Q: What does transition-state theory on r²SCAN+rVV10 give for the reaction OH* + Hhfac → hfac* + H2O (Hhfac = hexafluoroacetylacetone (enol)) on amorphous Al2O3 with 7.2×10¹⁴ OH/cm² (1.11 nm² cell, gas at 10 Pa) (remark: this method missed its lab check on sticking probabilities; no saddle was found; one patch of a glass that a learned potential made; the slab has a lower form; with estimated vibrations)?
A: The log10 of the net rate per site in s⁻¹, ignoring competing reactions (150 °C) is 2.5, the log10 of the net rate per site in s⁻¹, ignoring competing reactions (250 °C) is 2.2, the log10 of the net rate per site in s⁻¹, ignoring competing reactions (350 °C) is 2.1 and the log10 of the net rate per site in s⁻¹, ignoring competing reactions (450 °C) is 2.0.

Q: What does ωB97M-V without VV10//ωB97X-D3(BJ) give for gaseous AlMe2(Me-amd) (name: (N,N'-dimethylacetamidinato)dimethylaluminium)?
A: The dipole moment is 4.07 D.

Q: What does transition-state theory on HSE06-D3(BJ)//r²SCAN+rVV10 give for the reaction O-H* + Ru(tmm)(CO)3 → O-Ru(CO)3(tmm·H)* (Ru(tmm)(CO)3 = tricarbonyl(trimethylenemethane)ruthenium) at a full inhibitor layer of aniline (bound by aniline → C6H6N* + H*; 1.4 per nm²) on dehydrated a-SiO2 (1.4 free OH nm⁻², strained and exposed Si) (1.45 nm² cell, gas at 10 Pa) (remark: not checked against measurements; a higher saddle may lie on the way; an unconfirmed saddle; one patch of a glass that a learned potential made; the slab has a lower form; with estimated vibrations)?
A: The Arrhenius activation energy of the reaction from the adsorbed state (250 °C) is 1.24 eV, the log10 of the rate constant of the reaction from the adsorbed state in s⁻¹ (250 °C) is 0.5, the log10 of the reverse rate constant in s⁻¹ (250 °C) is 2.5 and the log10 of the forward rate per site in s⁻¹, ignoring the reverse reaction (250 °C) is -6.9.

Q: What does HSE06 on r²SCAN geometries give for a Ga atom (bonded to 4 O at 1.83 to 1.88 Å) in low-density amorphous InGaZnO4 (4.75 g/cm³) (defect-free, quenched sample 8) (remark: such values missed their lab check; a learned potential made the glass)?
A: The quadrupole coupling C_Q of ⁷¹Ga is -11.5 MHz.

Task: estimate the B3LYP-D4/C-PCM result for the second intermediate in the aqueous cleavage of the Si-Si bond of Si(GeH3)(SiH3)(OH)-SiH3 (a cluster model of SiGe) by OH⁻ (3 further explicit waters, etchant at 1 mol/L, associative path; at this point: with the bond broken and a new group on the center).
Answer: Si-Si distance (bond to the leaving group) 4.102 Å

Task: estimate the LAK + Boltzmann transport with a constant mean free path result for cubic LiAg2Ge (Fm-3m) (r2SCAN structure) (remark: the same calculation in r2SCAN missed its lab check).
Answer: ordinary weak-field Hall coefficient at 295 K (negative if electron-like) 2.07 ×10⁻¹⁰ m³/C

Q: What does DD-PBE0 on HSE06 geometries give for the Ni_i defect in monoclinic HfO2 (P21/c) (charge -1, spin 1/2, about C1 symmetry, nucleus: Hf with 7 O at 2.10 to 2.29 Å and 1 Ni at 2.61 Å, 2.61 Å from the atom with the most spin) (remark: hardly checked against measurements for such a metal; this charge is never the stable one; the orbital term is left out, and may be large; the isotropic part lacks core polarization)?
A: The isotropic ¹⁷⁷Hf hyperfine coupling a is -15.0 MHz and the axial ¹⁷⁷Hf hyperfine coupling b (A∥ = a + 2b) is 0.59 MHz.

Q: What does r²SCAN+rVV10 give for a Ni atom (in C3NiO3; bonded to 3 C, and to Si and 2 Ni of the surface) of reacted Ni(CO)4 (split into C3NiO3 (on Ni and Si) and CO (on Ni)) on bare (010) surface of NiSi (space group Pnma, b < a and b < c) (coverage 0.89 per nm²) (remark: the thin slab distorts; the surface is metastable, as it has a lower form; other products may be lower)?
A: The shortest bond length Ni-C is 1.76 Å, the longest bond length Ni-C is 2.03 Å, the bond length Ni-Si (to the surface) is 2.25 Å, the shortest bond length Ni-Ni (to the surface) is 2.43 Å, the longest bond length Ni-Ni (to the surface) is 2.58 Å and the height above the adsorbate-free surface's top heavy atom is 2.0 Å.

Q: What does CCSD(T)//ωB97X-D3(BJ) give for the gas-phase oxidative addition Ir(MeCp) + H2O → IrH(MeCp)(OH) (remark: the same calculation in ωB97M-V missed its lab check on transition metals' reaction enthalpies; strong spin-orbit coupling is left out)?
A: The reaction enthalpy at 298 K is -287.4 kJ/mol.

Task: estimate the RPBE at r²SCAN's lattice result for interstitial N in diamond cubic Si (Fd-3m) (charge +1, C2v symmetry, local vibrational mode: the 2nd highest of 2).
Answer: harmonic wavenumber (64-site cell, one k-point) 808 cm-1

Q: What does optB88-vdW//r²SCAN+rVV10 give for the reaction HfCp2Cl2 → Hf(C5H5)2Cl* + Cl* (HfCp2Cl2 = dichlorobis(cyclopentadienyl)hafnium) on bare (111) face of copper (0.88 nm² cell) (remark: r2SCAN+rVV10 missed its lab check on barriers)?
A: The activation barrier (from the adsorbed state) is 0.60 eV and the transition-state energy (relative to the separated reactants) is -0.33 eV.

Task: estimate the HSE06 on r²SCAN+rVV10 geometries result for indium-doped wurtzite AlN (33.3% of cation sites) ((0001) film at +1% biaxial strain, one quasi-random Al32In16N48 cell, uniform polarization reversal through the layered hexagonal structure) (remark: not checked against measurements).
Answer: switching barrier 454.2 meV per formula unit

Q: What does r²SCAN-D4//ωB97X-D3(BJ) give for the gas-phase dissociative ionization e⁻ + Zr(NMe2)(OH)2 → Zr(NMe2)(OH) + OH⁺ + 2 e⁻ (remark: not checked against measurements; a ground state's spin is unsure)?
A: The thermochemical threshold energy at 0 K is 18.66 eV.

Q: What does rev-vdW-DF2//r²SCAN+rVV10 give for the reaction O-H* + Ru(tmm)(CO)3 → O-Ru(CO)3(tmm·H)* (Ru(tmm)(CO)3 = tricarbonyl(trimethylenemethane)ruthenium) at a full inhibitor layer of butylphosphonic acid (bound by BuPO3H2 + OH* → PC4H10O3* + H2O; 4.5 per nm²) on hydroxylated m-ZrO2(-111) surface (4.5 bridging OH/nm²) (1.33 nm² cell) (remark: not checked against measurements; a structure isn't fully relaxed; from a constrained structure, not a true saddle; other bonds change too; the reference layer relaxed to a lower form)?
A: The transition-state energy (relative to the separated reactants) is 6.89 eV, the activation barrier (from the adsorbed state) is 7.40 eV and the shift of the transition-state energy by the inhibitor (inhibited less uninhibited surface, each at its best site) is 6.50 eV.

Task: estimate the B2GP-PLYP-D3(BJ)//ωB97X-D3(BJ) result for electron-impact cracking of CF3OCH3 gas to CF3⁺ + OCH3 + 2e⁻ (parent molecule: methyl trifluoromethyl ether) (remark: this method's mean absolute error is over its lab check's limit).
Answer: thermochemical threshold energy at 0 K 13.43 eV

Q: What does r²SCAN-D4//ωB97X-D3(BJ) give for an intermediate of the gas-phase ligand exchange MoBr4 + AlCl3 → MoBr3Cl + AlBrCl2 (triplet, with both the old and the new bonds) (remark: not checked against measurements)?
A: The enthalpy at 298 K relative to the separated reactants is -67.8 kJ/mol.

Task: estimate the r²SCAN-D4/SMD//B3LYP-D4 result for the reaction in which OH⁻, accompanied by N(CH3)4⁺, splits the Si–N bond of the silicon nitride model fragment Si(NH2)3-NHSiH3 in an aqueous medium (3 further explicit waters, etchant at 1 mol/L, its parts already together, associative path) (remark: this method missed its lab check; the change with temperature is unreliable; ωB97M-V's Si-N barriers are far below those from measured etch rates).
Answer: log10 of the Eyring rate per bond in s⁻¹ (80 °C, 1 mol/L of preassociated etchant) 1.0

Task: estimate the r²SCAN on r²SCAN+rVV10 geometries result for a Si atom (in Cl2HSi; bonded to H and 2 Cl, and to Ni of the surface) of reacted SiHCl3 (split into Cl2HSi (on Ni) and Cl (on Al and Ni)) on pristine NiAl(110) (coverage 1.08 per nm²) (remark: other products may be lower).
Answer: Bader charge of Si (ground state) 1.97 e, Bader charge of Si (with the core hole, counting its charge) 1.12 e and adsorbate's gain of Bader electrons with the core hole (which overstates the charge transfer) 1.09

Q: What does RPBE ΔSCF on r²SCAN+rVV10 geometries give for a C atom (bonded to H, 2 C and Mg, and to Ru of the surface) of intact adsorbed MgCp2 on Ru(0001) slab with an ordered (2×2) overlayer of O adatoms in threefold hcp positions (¼ monolayer) (coverage 0.99 per nm²) (remark: not checked against measurements; partly dissociated, with a bond stretched by over 18%)?
A: The core-level C 1s binding-energy shift (relative to C bonded to H, 2 C and Mg in gaseous MgCp2, after adding the adsorbate-free surface's work function) is -0.97 eV.

Q: What does LAK on r²SCAN geometries give for a Zn atom (neighbours O at 1.98, 2.01 and 2.02 Å; nearest metal Zn at 2.58 Å; 1.64 Å from the defect) with the most spin in its sphere at an O vacancy (charge +1; the missing O was bonded to 4 Zn; nearest metals Zn at 1.6 Å, Zn at 2.1 Å, Zn at 2.7 Å, Zn at 2.7 Å and Ga at 3.2 Å) in amorphous GaZnO_x (Ga/Zn = 1/5) (remark: not checked against measurements; a learned potential made the glass; the isotropic part lacks core polarization; this form is never the stable one in HSE06)?
A: The isotropic ⁶⁷Zn hyperfine coupling is 284 MHz, the principal ⁶⁷Zn hyperfine value (smallest in size) is 271 MHz, the principal ⁶⁷Zn hyperfine value (middle in size) is 276 MHz and the principal ⁶⁷Zn hyperfine value (largest in size) is 307 MHz.

Task: estimate the HISS + transition-state theory with a kT/h prefactor result for a Si dangling bond (backed by three Si) near the interface of SiO2 on Si0.75Ge0.25(001) strained to Si (0.8 Å into the Si0.75Ge0.25 from interface 2, total charge 0, reaction: Si-H → bare Si + H in a nearby bond) (remark: one path at one site in one model; more than one step, with one saddle converged; the products have a lower arrangement; the same calculation in HSE06 missed its lab check).
Answer: log10 of the zero-point-corrected reverse rate per second (at 125 °C) 5.4 and log10 of the zero-point-corrected reverse rate per second (at 400 °C) 8.7

Q: What does RPBE on rescaled r²SCAN cells give for amorphous Ti35Al15N50 (without spin) (remark: not checked against measurements; a learned potential made the glass)?
A: The density is 4.02 g/cm³.

Task: estimate the DD-PBE0 on HSE06 geometries result for the Fe_Si defect in β-Si3N4 (P63/m) (charge -2, spin 2, about Cs symmetry, nucleus: Si with 4 N at 1.65 to 1.75 Å, 3.08 Å from the atom with the most spin) (remark: the isotropic part lacks core polarization).
Answer: isotropic ²⁹Si hyperfine coupling a -0.84 MHz and axial ²⁹Si hyperfine coupling b (A∥ = a + 2b) -0.40 MHz

Q: What does ωB97M-V//ωB97X-D3(BJ) give for CoHF → CoF + H (gas phase) (remark: not checked against measurements; a ground state's spin is unsure; spin-contaminated)?
A: The bond dissociation energy at 0 K is 2.88 eV.